First-principles data

clean W(110) surface, MoF6 adsorbed on a full inhibitor layer of 3-hexyne (bound by hexyne → C6H9* + ½ H2; 3.4 per nm²), supercell area of 1.48 nm² by transition-state theory on rev-vdW-DF2//r2SCAN+rVV10 (remark: not checked against measurements; each molecule is taken to wait as the bound ion; the adsorbed precursor is ionized, so this holds only at about one per cell; with estimated vibrations) → Arrhenius parameter E<sub>a</sub> of molecular desorption at 400 °C 0.96 eV, log10 of the molecular desorption rate constant in s⁻¹ at 250 °C 6.1, log10 of the molecular desorption rate constant in s⁻¹ at 400 °C 8.2, log10 of the molecular desorption rate constant in s⁻¹ at 550 °C 9.5
amorphous indium gallium zinc oxide with an atomic ratio of In:Ga:Zn = 5:1:6, Zn atom (neighbours O at 1.95, 1.96 and 2.06 Å; H at 1.69 Å; nearest metal Zn at 2.74 Å; 1.69 Å from the defect) at an O vacancy holding one H (charge +1; as H on metal; the missing O was bonded to 2 In and 2 Zn; nearest metals Zn at 2.2 Å, In at 2.2 Å, Zn at 2.6 Å, Zn at 2.6 Å and In at 2.7 Å) by r²SCAN (remark: such values missed their lab check; a learned potential made the glass; the sign means little, as η is near 1) → ⁶⁷Zn quadrupolar coupling constant C_Q 12.5 MHz, quadrupolar asymmetry parameter η<sub>Q</sub> 0.90
hydroxylated wz-ZnO(0001) (5.6 μ-OH nm⁻²), C atom (in C2H6Al; bonded to 3 H and Al; C-Al 2.00 Å) of reacted AlMe2Cl (split into C2H6Al (on O) and Cl (on Zn)), surface coverage 0.92 nm⁻² by r2SCAN+rVV10 (remark: the slab has an unscreened polarization field; other products may be lower) → distance from C to its nearest bonded H neighbour 1.09 Å, longest C–H bond length 1.10 Å, height z (z = 0 at the top heavy atom of the adsorbate-free surface) 1.1 Å
a-HfO<sub>2</sub> with an OH site density of 6.7 sites/nm², reaction HfCl4 → HfCl3* + Cl* at a full inhibitor layer of butanethiol (bound by BuSH + OH* → C4H9S* + H2O; 3.3 per nm²), supercell area of 1.19 nm² by HSE06-D3(BJ)//r2SCAN+rVV10 (remark: not checked against measurements; one patch of a glass that a learned potential made) → ΔE, separated reactants → adsorbed products -1.03 eV
reaction Al(acac)I* → AlI* + acac* on Al-terminated θ-CuAl2(001), acac: acetylacetonate by harmonic transition-state theory on optB88-vdW//rev-vdW-DF2 (remark: the same calculation in rev-vdW-DF2 missed its lab check on barriers; the surface itself rearranges) → log10(k<sub>f</sub>/s⁻¹) at 200 °C 1.6, log10(k<sub>f</sub>/s⁻¹) at 300 °C 3.6, log10(k<sub>f</sub>/s⁻¹) at 400 °C 5.0, log10 of the reverse reaction rate per site in s⁻¹ at unit coverages and 300 °C 7.3
O-O dimer formed by self-trapped holes (peroxide, defect charge +2) in a-InGaZnO<sub>4</sub> at a reduced mass density of 4.75 g/cm³, localized within a few Å of an O site at the valence band maximum, originally coordinated by two Zn (1.85, 1.91 Å) and one In (2.08 Å) by DD-PBE0 (remark: a learned potential made the glass; not checked against measurements, and a related check on crystals missed; a single hole may be bound too weakly; one site in one model; includes a lasting rearrangement of the glass) → effective U of the defect -0.21 eV
HNMe2 adsorbed on TiN(111), with a full layer of O in the places of the next N, coverage 1.08 per nm², intact by vdW-DF2 (remark: not checked against measurements; an idealized termination; a bond of the surface opens) → E<sub>ads</sub> (negative for stable adsorption) -1.47 eV
tantalum disilicide (space group P6<sub>2</sub>22), random distribution of Si on the Ta sublattice, defect-to-lattice-site ratio 12.2:100, corresponding to 37% of the tantalum positions by LDA on PBEsol geometries (remark: the lattice partly rebuilt itself on relaxing) → g(E<sub>F</sub>), electronic density of states per atom at the Fermi level 0.32 states/(eV atom)
gaseous CClI3, name: chlorotriiodomethane by ωB97M-V without VV10//ωB97X-D3(BJ) → electric dipole moment 0.44 D
amorphous In-Ga oxide (In:Ga = 3:1), In atom (bonded to 6 O; 3.57 Å from the defect) at interstitial H (charge -1; as a hydroxyl; nearest metals In at 2.6 Å, Ga at 2.6 Å, In at 2.8 Å, In at 2.8 Å and In at 3.1 Å) by r²SCAN (remark: such values missed their lab check, which had only other elements; a learned potential made the glass; it may ionize in a larger cell; metals trap two of the electrons, and in HSE06 such forms are almost never as stable as charge +1; includes a lasting rearrangement of the glass) → ¹¹⁵In NMR quadrupolar coupling parameter C_Q -110 MHz, quadrupolar asymmetry parameter η<sub>Q</sub> 0.77
gas-phase reaction Pt(CH2CHCH2)2 → PtH(CH2CHCH2) + CH2CCH2 by ωB97M-V//PBE0-D3(BJ) (remark: this method missed its lab check on main-group barriers; the saddle lies below the separated products; a bond opens before this saddle, over an unknown barrier) → activation enthalpy at 298 K (one step) 131.5 kJ/mol
wurtzite BeO (space group P63mc), N migration by the vacancy mechanism, path: the lowest for long-range travel within one plane, on O's site, paired with a vacancy of O, charge +1 by HSE (remark: not checked against measurements) → migration energy barrier 2.58 eV
Si (space group Fd-3m), Mg on Si's site at the Frank partial of interstitial type, Burgers vector 1/3⟨111⟩, line along ⟨110⟩, fault plane (111), core structure: 5/7 ring, with every atom fourfold, one defect per 15.4 Å of line by r²SCAN (remark: not checked against measurements) → +1/0 charge-state transition energy in the bulk crystal, away from the dislocation, referenced to the bulk valence band edge 0.08 eV, 0/-1 charge-state transition energy in the bulk crystal, away from the dislocation, referenced to the bulk valence band edge 0.28 eV, -1/-2 charge-state transition energy in the bulk crystal, away from the dislocation, referenced to the bulk valence band edge 0.60 eV
zinc-blende SiGe (space group F-43m), B on Si's site next to a vacancy of Ge, an ordered alloy, net spin 1 μB at charge 0 and 0 μB at charge -1 by r²SCAN (remark: the same atoms are lower as another defect; the spin is unsure; from an extrapolated curve; such barriers missed their lab check, and real ones can be far lower) → classical barrier to electron trapping by the defect in charge state 0, from configuration-coordinate curves 1.48 eV, Marcus barrier for electron capture in charge state 0 0.09 eV, classical hole-capture energy barrier from the crossing of the configuration-coordinate curves, initial charge -1 0.05 eV, Marcus activation energy for hole capture by the defect in charge state -1 0.00 eV
diffusion of the Sc vacancy along the metastable form of the coincidence interface of Al3Sc(111) with N-terminated wurtzite AlN(000-1), matched at 4:13 surface cells, rotated by 13.9°, AlN strained by 3.2% and 3.2% by GGA-PBEsol (remark: the same calculation in r2SCAN missed its lab check; an idealized interface; the clean interface may be only metastable) → activation energy for migration along [10-1] 2.08 eV, activation energy for migration along [-12-1] 2.51 eV, lowest-direction migration energy relative to bulk -1.45 eV, migration barrier in the easiest direction minus the bulk's, plus the segregation energy -2.72 eV
amorphous Si3N4 with 4.3 NH2 and 4.3 NH per nm², reaction N-H* + Ru(tmm)(CO)3 → N-Ru(CO)3(tmm·H)* (Ru(tmm)(CO)3 = tricarbonyl(trimethylenemethane)ruthenium) at a full inhibitor layer of benzenethiol (bound by PhSH + NH2* → C6H5S* + NH3; 3.4 per nm²), 1.16 nm² cell, gas at 10 Pa by transition-state theory on rev-vdW-DF2//r2SCAN+rVV10 (remark: not checked against measurements; from a constrained structure, not a true saddle; its edge-sharing tetrahedra may be unusually reactive; one patch of a glass that a learned potential made; the slab has a lower form; with estimated vibrations) → log10 of the surface reaction rate constant relative to the adsorbed state, k in s⁻¹, T = 250 °C -24.6
surface reaction CH3CCN(CH3)CH3_ads → N(CH3)2_ads + CH3CC_ads at the Al/Ni-terminated (110) surface of NiAl by harmonic transition-state theory on RPBE//rev-vdW-DF2 → log10(k<sub>f</sub>/s⁻¹) at 200 °C 9.2, log10(k<sub>f</sub>/s⁻¹) at 300 °C 10.0, log10(k<sub>f</sub>/s⁻¹) at 400 °C 10.6, log10 of the reverse reaction rate per site in s⁻¹ at unit coverages and 300 °C 9.2, base-10 logarithm of the reactive sticking coefficient at 300 °C -3.6
aqueous reaction H3FO6Si4 (SMILES F[Si]12O[SiH]3O[SiH](O[SiH](O3)O1)O2) + H3PO4 → H6FO10PSi4 (SMILES O=P(O)(O)O[Si]1(F)O[SiH]2O[SiH](O)O[SiH](O2)O1), solutes in molecular (undissociated) form, 1 M in pure water, implicit solvation only by LC-ωPBE-D3(BJ)/SMD//B3LYP-D4 (remark: checked against only a few measurements) → Δ<sub>r</sub>G(25 °C) -53.8 kJ/mol
reaction SiHBr2* → SiHBr* + Br* on Si-terminated ZrSi2(021) (axes c < a < b) by harmonic transition-state theory on RPBE//rev-vdW-DF2 → log10(k<sub>f</sub>/s⁻¹) at 200 °C 6.6, log10(k<sub>f</sub>/s⁻¹) at 300 °C 7.7, log10(k<sub>f</sub>/s⁻¹) at 400 °C 8.5, log10 of the reverse reaction rate per site in s⁻¹ at unit coverages and 300 °C 1.5
amorphous Ta2O5, reaction Ta-O + NH3 → Ta-NH2 + H-O of one molecule with one Ta-O bond, at one 2.13 Å bond picked as typical, with the attacked Ta bonded to 6 O, and the leaving O to 3 Ta at angles of 98° and 147° to the bond by r2SCAN+rVV10 (remark: a learned potential made the glass) → ZPE correction to the energy of the unreacted molecule next to the bond (relative to the free gas and bare glass) 0.16 eV
CH<sub>3</sub>CH(CH<sub>3</sub>)NC(CH<sub>3</sub>)N* → CH<sub>3</sub>C(CH<sub>3</sub>)NC(CH<sub>3</sub>)N* + H* on Cu(111) by rev-vdW-DF2 (remark: this method missed its lab check) → transition-state energy relative to the adsorbed reactant 0.98 eV
the reaction Ti(CH3)2* → Ti(CH2)(CH3)* + H* on Al-terminated Al3Ti(110) by harmonic transition-state theory on rev-vdW-DF2 (remark: this method missed its lab check on barriers; the barrier may be too low, as DFT didn't follow the whole path) → log10(k<sub>f</sub>/s⁻¹) at 200 °C 6.0, log10(k<sub>f</sub>/s⁻¹) at 300 °C 7.2, log10(k<sub>f</sub>/s⁻¹) at 400 °C 8.0, log10 of the reverse reaction rate per site in s⁻¹ at unit coverages and 300 °C 9.1
4H-SiC (space group P63mc), Mg on C's site, 4H polytype, quasi-cubic (k) C site, neutral, Mg relaxed off the site, like an interstitial beside a vacancy by r²SCAN → shortest Mg–C distance among the neighbors of Mg and of its initial site 2.09 Å, Mg–C stretching force constant for the nearest C among the neighbors of Mg and of its initial site 6.0 eV/Å², d(Mg–C) for the 2nd–3rd closest C neighboring Mg or its starting site 2.11 Å, spring constant for stretching between magnesium and each of the 2nd through 3rd closest carbon atoms adjacent to it or to its initial position 5.3 eV/Å², d(Mg–Si) for the 2 closest Si neighboring Mg or its starting site 2.26 Å, Mg–Si bond-stretching force constant k (2 closest Si among the neighbours of Mg and of its original site) 12.2 eV/Å²
ZrGeSb (space group P4/nmm), DFT-r2SCAN optimised crystal structure by r²SCAN → average Fermi velocity 7.50 ×10⁵ m/s